RhPdCuAl (space group F-43m), point defect Pd_Cu (q = 0), pure-element reservoirs, 32-atom supercell by HSE (remark: doubtful: it includes the strain energy of another functional's geometry) => formation energy 0.8 eV
TiTe2 (space group P63mc) by TM (remark: doubtful: it includes the strain energy of another functional's geometry) => formation energy -0.8 eV/atom; vs observed: TiTe2 (P-3m1): formation enthalpy -50.9 kcal/mol
MgSc2In (space group Cmcm), point defect Sc_In (q = 0), pure-element reservoirs, 32-atom supercell by r²SCAN => formation energy 2.1 eV
SrPbTi2O6 (space group C2/m), point defect Vac_O (q = 0) (site 1 of 6), simulation box of 40 atoms by HSE => calculated widest gap near the Fermi level 2.356 eV, calculated gap between filled and empty levels 1.335 eV; vs observed: Pb0.5Sr0.5TiO3 (alloy): optical gap 3.55 eV (film)
Au5Sn4 (space group I4/m) by HSE => calculated band gap 0.0 eV
YNi4ZnSn2(11-20) surface (space group R-3m), film thickness 6.3 Å by r2SCAN+rVV10 => work function 4.4 eV
Ti6Al2N (space group P-3m1), neutral Al-on-Ti antisite, 27-atom cell, from the pure elements by HSE (remark: doubtful: it includes the strain energy of another functional's geometry) => formation energy 0.3 eV
MgAu2AgAl2 (space group P-3m1), (10-10) surface, 11.6 Å film by DFT-LDA (remark: doubtful: it includes the strain energy of another functional's geometry) => surface energy 1.4 J/m2